First-principles data

## bixbyite Y2O3, complex of a substitutional silicon impurity at the yttrium site and an oxygen interstitial
HSE results
binding energy of the complex (EF at midgap, positive = bound): 1.02 eV

## α-quartz SiO2, complex of a substitutional carbon impurity at the silicon site and a substitutional sulfur impurity at the oxygen site
r²SCAN results
remark: C_Si–S_O can rearrange into a lower defect
donor level (1+/0) above Ev: 1.22 eV
acceptor level (0/1-) above Ev: 6.21 eV

## Ta2PdSe2S4 (C2/m)
r2SCAN+rVV10 results
layer exfoliation energy: 22.5 meV/Å^2
per-atom exfoliation energy: 77 meV/atom
monolayer density of states at the Fermi level: 0.16 per eV per atom
energy overlap between the valence and conduction bands of a single layer: 0.42 eV
monolayer work function: 5.39 eV

## SnS (Cmcm), (001) surface, ending in half a plane of SnS over SnS
r2SCAN+rVV10 results
half the trace of the surface stress tensor (tensile positive): 0.1 N/m

## ZrV2Ga4 (I4/mmm), neutral gallium vacancy, under gallium-rich conditions
r²SCAN results
formation energy of the unrelaxed defect: 2.56 eV
net magnetic moment change Δμ: 0.0 μB

## La2Ni2Al (C2/c), (001) surface, ending in Al over La and, on the other side, ending in La over 2 Ni
r²SCAN results
averaged surface energy E_surf: 1.24 J/m2
average tensile surface stress (τ11 + τ22)/2: 0.9 N/m

## MnCl2·H2O (Pnma)
r2SCAN+U+rVV10 results
ΔE_hull: 0.0 meV/atom
D_calc: 2.56 g/cm³

## LaFeRhGe2(103) (I-4m2), a half layer of Fe termination above Rh
r²SCAN results
vacuum work function: 3.64 eV

## Sr2FeTaO6 (P21/c), (10-1) surface, ending in 2 O over O
r2SCAN+U results
sphere-integrated magnetisation of the outermost iron atoms: 3.66 μB

## 1T-ZrSe2, substitutional arsenic impurity at the selenium site
r2SCAN+rVV10 with HSE06 band edges results
unpaired-spin count for q = +3: 0.00
unpaired-spin count for q = +2: 1
unpaired-spin count for q = +1: 0.00
unpaired-spin count for q = -1: 0.00

## Ge4Se9 (Pca2_1), substitutional arsenic impurity at the selenium site, 4a site at (0.15, 0.3, 0.09)
DD-RSH-CAM results
ZPL for capture of a valence-band hole (initial charge state -1): 1.83 eV
relaxation energy for hole capture in charge state -1: 0.31 eV
mean phonon energy of the q → q + 1 hole-capture transition with q = -1: 31 meV
classical barrier ΔEb for non-radiative hole capture in the -1 charge state: 1.88 eV
peak emission energy Eem for hole capture at charge -1 (if radiative): 1.52 eV
photoluminescence linewidth at 300 K for recombination of a valence-band hole with the defect in charge state -1: 0.31 eV

## MgZrIrIn (F-43m), substitutional germanium impurity at the indium site
r2SCAN with HSE06 band edges results
donor level (1+/0) above Ev: 1.09 eV
donor level (1+/0) below Ec: 0.01 eV

## Mg2Cd3TeS4 (I-4m2), S vacancy, site 4f at 0 0.5 0.64
HSE results
remark: further charges may be stable
transition level (2+/0) above Ev: 0.69 eV
transition level (2+/0) below Ec: 1.08 eV

## Ag3BiCd2O6 (C2/m), silver on the cadmium site, μi fixed by the host's decomposition phases
r2SCAN with HSE06 band edges results
midgap formation energy: 0.64 eV

## MgHfPt6(001) (P4/mmm), MgPt termination above 2 Pt
r²SCAN results
vacuum work function: 4.48 eV

## BaMgO2 (Cmcm), substitutional chromium impurity at the magnesium site
HSE results
triple donor level (3+/2+) above Ev: 0.34 eV
triple donor level (3+/2+) below Ec: 4.34 eV
double donor level (2+/1+) above Ev: 2.34 eV
double donor level (2+/1+) below Ec: 2.35 eV
donor level (1+/0) above Ev: 3.31 eV
donor level (1+/0) below Ec: 1.37 eV

## C4H6Mn2O6 (P21/c), (10-2) surface, ending in H over O
r2SCAN+U+rVV10 results
outward relaxation of surface H atoms relative to the slab center: 0.09 Å

## Bi3ScSe6 (P21/m), (100) surface, ending in BiSe over Se, from the bulk band edges
HSE results
ionization potential (IP): 4.84 eV

## KSrCoH6 (F-43m), substitutional barium impurity at the potassium site
DD-RSH-CAM results
donor level (1+/0) above Ev: 5.55 eV
donor level (1+/0) below Ec: 1.37 eV

## olivine-type Mg2SiS4(201), S termination above a half layer of Mg, MgS and S, from the bulk band edges
r²SCAN results
ionization potential (IP): 6.45 eV

## Mg2SnGeN4 (Pmn2_1), magnesium on the tin site, μi fixed by the host's decomposition phases
r2SCAN with HSE06 band edges results
midgap formation energy: 2.67 eV

## wolframite-type ScTaO4 (P2/c), Zr on Sc's site
HSE results
donor level (1+/0) above Ev: 5.32 eV
donor level (1+/0) below Ec: 0.50 eV
acceptor level (0/1-) above Ev: 5.74 eV
acceptor level (0/1-) below Ec: 0.08 eV

## beta-TeO2(100), a half layer of Te termination above a half layer of O, a half layer of O, a half layer of O, a half layer of O, a half layer of Te and Te, from the bulk band edges
r2SCAN+rVV10 results
electron affinity (EA): 2.90 eV

## Na6(PO4)2·H2O(001) (C2/c), O termination above Na
r²SCAN results
height of occupied surface states above the valence-band maximum (VBM): 0.33 eV
depth of empty surface states below the conduction band minimum: 0.43 eV
half the trace of the surface stress tensor (tensile positive): 0.8 N/m